Simulation summary

We ran r2SCAN, with independent particles on hcp Os (gap: HSE06) and found that its thickness giving an optical density (OD) of 3 at a wavelength of 193 nm is 35 nm, its n_film(193 nm) is 1.21 and its imaginary refractive index k of the film at 193 nm is 3.09. When InMoO4 in Cmmm (gap: own) is calculated with r2SCAN with the gap of ABINIT's r2SCAN, with independent particles, the thickness giving an optical density (OD) of 3 at a wavelength of 193 nm is 96 nm, the n_film(193 nm) is 2.01 and the imaginary refractive index k of the film at 193 nm is 1.10. When PrPtIn in P-62m (gap: HSE06) is calculated with r2SCAN, with independent particles, the thickness giving an optical density (OD) of 3 at a wavelength of 193 nm is 62 nm, the n_film(193 nm) is 1.20 and the imaginary refractive index k of the film at 193 nm is 1.80. We ran r2SCAN+rVV10, with independent particles on CaRhBi in Pnma (gap: HSE06) and found that its thickness giving an optical density (OD) of 3 at a wavelength of 193 nm is 62 nm, its n_film(193 nm) is 1.81 and its imaginary refractive index k of the film at 193 nm is 1.72. We ran r2SCAN+rVV10 with the gap of HSE06, with independent particles on γ-Sn3N4 (gap: HSE06) and found that its thickness giving an optical density (OD) of 3 at a wavelength of 193 nm is 105 nm, its n_film(193 nm) is 2.87 and its imaginary refractive index k of the film at 193 nm is 0.97. When Ba6Rh2Ag in C2/m (gap: HSE06) is calculated with r2SCAN+rVV10, with independent particles, the thickness giving an optical density (OD) of 3 at a wavelength of 193 nm is 94 nm, the n_film(193 nm) is 1.16 and the imaginary refractive index k of the film at 193 nm is 1.18. We ran PBEsol, with independent particles on Sm3Co6Sn5 in Immm (gap: HSE06) and found that its thickness giving an optical density (OD) of 3 at a wavelength of 193 nm is 47 nm, its n_film(193 nm) is 1.56 and its imaginary refractive index k of the film at 193 nm is 2.28. When MnCo3Ga4 in Cm (gap: HSE06) is calculated with r2SCAN, with independent particles, the thickness giving an optical density (OD) of 3 at a wavelength of 193 nm is 40 nm, the n_film(193 nm) is 1.74 and the imaginary refractive index k of the film at 193 nm is 2.67. When CdZnSb2 in P212121 (gap: HSE06) is calculated with r2SCAN+rVV10 with the gap of HSE06, with independent particles, the thickness giving an optical density (OD) of 3 at a wavelength of 193 nm is 50 nm, the n_film(193 nm) is 0.89 and the imaginary refractive index k of the film at 193 nm is 2.28. When Ta2PdAl3 in P63/mmc (gap: HSE06) is calculated with PBEsol, with independent particles, the thickness giving an optical density (OD) of 3 at a wavelength of 193 nm is 40 nm, the n_film(193 nm) is 1.99 and the imaginary refractive index k of the film at 193 nm is 2.63. When Sc3PtCu2 in P-3m1 (gap: HSE06) is calculated with r2SCAN, with independent particles, the thickness giving an optical density (OD) of 3 at a wavelength of 193 nm is 42 nm, the n_film(193 nm) is 1.75 and the imaginary refractive index k of the film at 193 nm is 2.54.